DFT results

ZnThO3 (space group Pnma) / r2SCAN / shear modulus: 63 GPa / Young's modulus: 168 GPa
In2VAsSe6 (space group P21/m) / r2SCAN+rVV10 / density: 5.83 g/cm³ / energy above competing phases: 76 meV/atom / cohesive energy: 3.50 eV/atom / states at Fermi level: 0.18 per eV per atom
MgAl2SbAsSe4 (space group R-3m) / vdW-DF3-opt2 / formation energy: -0.7 eV/atom
Mn8AsSe7 (space group P-6m2) / PBEsol / shear modulus: 37 GPa / Young's modulus: 88 GPa
PtO2 (space group Pbcn), spin polarization neglected / r2SCAN / calculated least direct gap: 0.71 eV
chalcopyrite ZnSnP2 (space group I-42d) / r2SCAN / bulk modulus: 74 GPa [measured: bulk modulus = 69.4 GPa (chalcopyrite, 298 K)]
BiCuInSe4 (space group R-3m) / r2SCAN+rVV10 / magnetic moment: 0.0 μB/atom
NbSe (space group C2/m) / r2SCAN+rVV10 / magnetic moment: 0.0 μB/atom
BaLaSbO5 (space group I4/mmm) / r2SCAN / magnetic moment: 0.0 μB/atom
FeCoRuSi (space group F-43m), (211) surface / r2SCAN+rVV10 / surface energy: 2.9 J/m2
Ba2SrFeN3 (space group R-3) / r2SCAN / formation energy: -0.8 eV/atom
Cu3O4 (space group P21) / r2SCAN+U / density: 5.49 g/cm³ / energy above competing phases: 149 meV/atom
FeV(BO3)2 (space group P2/c) / DFT (HSE06) / band gap of the HSE06 run from which G0W0 starts: 2.50 eV
FeNiB (space group Fmmm) / r2SCAN / calculated band gap: 0.0 eV
Nb3GaC (space group Cmcm) / r2SCAN / bulk modulus: 209 GPa
In2O3 (space group P42/nmc) / r2SCAN / magnetic moment: 0.0 μB/atom
ZrNiSi (space group F-43m) / r2SCAN / shear modulus: 91 GPa / Young's modulus: 228 GPa
Co2Ni6Cu2H5 (space group P-3m1) / PBEsol (remark: the magnetic order is undecided) / largest atomic moment: 1.70 μB / magnetisation: 0.00 T / size of the spin polarisation at Fermi level: 0.00 % / lead of parallel spins over the best other order: -3 meV per magnetic atom
MnInO2(BO3) (space group Pnna) / r2SCAN+U / formation energy: -2.1 eV/atom
CoGaGe2 (space group Cmcm) / r2SCAN / density: 6.90 g/cm³ / energy above competing phases: 255 meV/atom / cohesive energy: 3.68 eV/atom / states at Fermi level: 0.41 per eV per atom
Ba2NiAs2 (space group Pbam) / r2SCAN / formation energy: -1.0 eV/atom
In2NbO5 (space group Pbcn) / r2SCAN / calculated band gap: 2.4 eV
In3P2 (space group P3m1) / r2SCAN+rVV10 / density: 5.17 g/cm³ / energy above competing phases: 52 meV/atom / cohesive energy: 3.24 eV/atom / states at Fermi level: 0.19 per eV per atom
Li2Ti2NbN5 (space group C2/c), no spin / r2SCAN / volume: 11 Å³/atom
NbRuWTe6 (space group Pmn21) / r2SCAN+rVV10 / volume: 26 Å³/atom
KSbF6 (space group Fm-3m) / r2SCAN / formation energy: -2.8 eV/atom
Ti2VGa(310) slab (space group F-43m) / r2SCAN / work function: 3.7 eV
CaAl2F8 (space group P21/m) / PBEsol / formation energy: -3.6 eV/atom
InGaSbSe (space group P-3m1) / r2SCAN+rVV10 / volume: 29 Å³/atom
Hg2Cd3Se5 (space group C2) / r2SCAN+rVV10 / magnetic moment: 0.0 μB/atom
Cs2Zn3Sn2 (space group R-3m) / r2SCAN / volume: 46 Å³/atom
Ta2Mn3Al(01-12) slab (space group R-3m) / r2SCAN / surface energy: 2.6 J/m2